Q: What does r²SCAN give for the Pt3O4 (111) surface (Pm-3n, #223) (6.4 Å thick layer)?
A: The specific surface energy is 1.70 J m⁻².

Q: What does MACE-MPA-0 (machine-learned potential) give for Rh(Nb) in L12 NbRu3 (1 of 8 replaced)?
A: The substitution energy E_sub is 1.11 eV.

Q: What does GGA-PBEsol give for the (100) surface of CoTi2Ge2 (P4/mbm) (12.1 Å film)?
A: The specific surface energy is 2.02 J m⁻².

Task: estimate the PBEsol+DMFT result for the (110) surface of ZrIrCoZn (F-43m) (4.3 Å film).
Answer: largest long-lived d-shell local moment in the paramagnetic state 0.454 Bohr magnetons, largest instantaneous d-shell magnetic moment 1.462 Bohr magnetons and quasiparticle mass renormalisation 1.509

Q: What does GGA-PBEsol give for a film, in (100) orientation, of Zr2Ge (≈10-Å-thick layer)?
A: The work function φ is 3.69 eV.

Task: estimate the HSE06 result for As(N) in w-BN (P63mc, #186) (1 of 36 replaced) (remark: doubtful: it includes the strain energy of another functional's geometry).
Answer: substitution energy E_sub 10.00 eV

Q: What does vdW-DF-cx give for the Ca3Mg4 (001) surface (I4/mmm, #139) (14.7 Å thick layer)?
A: The work function φ is 1.57 eV.

Q: What does SOGGA give for TaNbWVS8 (Pmm2)?
A: The mean density of states in a window of roughly ±0.4 eV centred on EF is 0.492 states/eV per atom and the maximum atom-resolved spin moment is 0.930 Bohr magnetons.

Task: estimate the r²SCAN result for Fe(Sn) (7-fold site) in Ru3Sn7 (Im-3m, #229) (1 of 28 replaced) (remark: doubtful: the moment doesn't fit the electron count, so bands are partly filled on this k-mesh).
Answer: net spin magnetic moment per cell 3.75 Bohr magnetons and maximum atom-resolved spin moment 3.367 Bohr magnetons

Q: What does GGA-PBEsol give for the (110) surface of Zr3CAs (Cmcm) (6.6 Å film)?
A: The work function φ is 3.28 eV.

Q: What does GGA-PBEsol give for neutral V(Fe) in Fe3Sn7 (Im-3m, #229) (tin-rich, 40 atoms/cell)?
A: The formation energy E_f is 0.20 eV.

Q: What does AM05 give for In substituting for Nb in NbS (P3m1) (1 in 18)?
A: The mean density of states in a window of roughly ±0.4 eV centred on EF is 0.641 states/eV per atom.